Calculated properties

rhombohedral Mg2SnSiO6 in No. 146 was studied in DFT (PBEsol), where its mass per unit volume equals 4.838 g/cm³, its ⟨dNN⟩ equals 1.882 Å, its lattice parameter a equals 5.043 Å, its cell length c equals 13.62 Å, its mean Si–neighbor distance (6 nearest neighbors) equals 1.825 Å and its mean Sn–neighbor distance (6 nearest neighbors) equals 2.073 Å. Hf2TiCo3Ge2Si in Pm was studied in DFT (PBEsol), where its mass per unit volume equals 9.962 g/cm³, its ⟨dNN⟩ equals 2.454 Å, its lattice parameter a equals 6.148 Å, its b-axis length equals 3.802 Å, its cell length c equals 6.156 Å and its conventional unit cell angle β equals 119.0 degrees. cubic K2TaNbO6 in No. 225 was studied in DFT (PBEsol), where its mass per unit volume equals 5.864 g/cm³, its ⟨dNN⟩ equals 2.158 Å, its lattice parameter a equals 7.976 Å, its mean Nb–neighbor distance (6 nearest neighbors) equals 1.993 Å and its mean Ta–neighbor distance (6 nearest neighbors) equals 1.996 Å. Within DFT (PBEsol), monoclinic Ba3PbS4O12 in No. 6 is found to have a mass per unit volume of 4.949 g/cm³, a ⟨dNN⟩ of 1.764 Å, a lattice parameter a of 6.982 Å, a b-axis length of 5.529 Å, a cell length c of 8.166 Å and a conventional unit cell angle β of 90.48 degrees. Within DFT (PBEsol), orthorhombic Nb2O5 (niobia) in No. 55 is found to have a mass per unit volume of 3.663 g/cm³, a ⟨dNN⟩ of 1.848 Å, a lattice parameter a of 5.652 Å, a b-axis length of 12.03 Å, a cell length c of 3.544 Å and a mean Nb–neighbor distance (5 nearest neighbors) of 1.923 Å. In experiments on Nb2O5 (monoclinic), the density is 4.6 g/cm³. triclinic In4S4TeSe in No. 1 was studied in DFT (PBE), where its mass per unit volume equals 5.247 g/cm³, its ⟨dNN⟩ equals 2.623 Å, its lattice parameter a equals 6.792 Å, its b-axis length equals 6.890 Å, its cell length c equals 7.244 Å and its mean Se–neighbor distance (4 nearest neighbors) equals 2.789 Å. Within DFT (PBEsol), Li4Al3GaC4 in P-43m is found to have a mass per unit volume of 3.191 g/cm³, a lattice parameter a of 4.903 Å and a mean Al–neighbor distance (4 nearest neighbors) of 2.113 Å. Within DFT-LDA, AlBP2 in P-4m2 is found to have a mass per unit volume of 2.691 g/cm³, a ⟨dNN⟩ of 2.096 Å, a mean B–neighbor distance (4 nearest neighbors) of 2.030 Å and a mean Al–neighbor distance (4 nearest neighbors) of 2.297 Å. Within DFT (PBE), orthorhombic BaPbSn2O6 in No. 25 is found to have a mass per unit volume of 7.826 g/cm³, a ⟨dNN⟩ of 2.200 Å, a lattice parameter a of 4.163 Å, a b-axis length of 8.304 Å, a cell length c of 4.161 Å and a mean Sn–neighbor distance (5 nearest neighbors) of 2.077 Å. orthorhombic AlNbO4 (aluminum orthoniobate) in No. 36 was studied in DFT (PBE), where its mass per unit volume equals 4.135 g/cm³, its ⟨dNN⟩ equals 1.841 Å, its lattice parameter a equals 3.588 Å, its b-axis length equals 16.26 Å, its cell length c equals 5.063 Å and its mean Nb–neighbor distance (5 nearest neighbors) equals 1.964 Å. orthorhombic Al4PSb3 in No. 38 was studied in DFT (PBEsol), where its mass per unit volume equals 3.890 g/cm³, its ⟨dNN⟩ equals 2.528 Å, its lattice parameter a equals 4.237 Å, its b-axis length equals 8.482 Å, its cell length c equals 11.98 Å and its mean Al–neighbor distance (4 nearest neighbors) equals 2.598 Å. Li2ZnCdAs2 in P-4m2 was studied in DFT (PBE), where its mass per unit volume equals 4.872 g/cm³, its ⟨dNN⟩ equals 2.645 Å, its mean Cd–neighbor distance (4 nearest neighbors) equals 2.726 Å and its mean Zn–neighbor distance (4 nearest neighbors) equals 2.605 Å. Within DFT (PBE), rhombohedral MgZnSiGeO6 in No. 146 is found to have a mass per unit volume of 4.915 g/cm³, a ⟨dNN⟩ of 1.864 Å, a lattice parameter a of 4.910 Å, a cell length c of 13.90 Å, a mean Ge–neighbor distance (6 nearest neighbors) of 1.925 Å and a mean Si–neighbor distance (6 nearest neighbors) of 1.820 Å. tetragonal In4Sb2AsP in No. 111 was studied in DFT (PBE), where its mass per unit volume equals 5.228 g/cm³, its ⟨dNN⟩ equals 2.699 Å, its lattice parameter a equals 6.348 Å, its cell length c equals 6.375 Å, its mean Sb–neighbor distance (4 nearest neighbors) equals 2.832 Å and its mean P–neighbor distance (4 nearest neighbors) equals 2.643 Å. Rb2CaCdCl6 in P4/mmm was studied in DFT-LDA, where its mass per unit volume equals 3.251 g/cm³, its ⟨dNN⟩ equals 2.772 Å, its mean Ca–neighbor distance (6 nearest neighbors) equals 2.602 Å and its mean Cd–neighbor distance (6 nearest neighbors) equals 2.553 Å. monoclinic ScAlN2 in No. 8 was studied in DFT (PBE), where its mass per unit volume equals 3.364 g/cm³, its ⟨dNN⟩ equals 1.950 Å, its lattice parameter a equals 5.864 Å, its b-axis length equals 10.11 Å, its cell length c equals 4.992 Å and its conventional unit cell angle β equals 90.04 degrees.